{"compound": "reaction Ru(CH2CHCHCH2)(PhEt)* + O* → Ru(CH2CHCHCH)(PhEt)* + OH* on Ru(0001) precovered with 7.5 O per nm²", "system": "1.59 nm² cell, PhEt: ethylbenzene", "method": "RPBE//rev-vdW-DF2", "remark": "the barrier may be far too high, as the path may not begin at the reactant's lowest pose; the clean surface's cell may differ in width", "ΔE_a,app (covered − clean), with gas-phase reference states [eV]": 1.99}